DFT results

Crystal & Symmetry & Functional & Result \\
\hline
Na6 O1 Po2 & #164 & DFT (PBEsol) & harmonic average of the effective mass of holes over crystal directions 0.892 m0; GH 14.26 GPa; E_Hill 35.64 GPa; elastic constant C11 44.78 GPa; elastic constant C12 15.01 GPa \\
Cd4 Pb1 S1 Te4 & #160 & DFT (PBEsol) & harmonic average of the effective mass of holes over crystal directions 0.340 m0 \\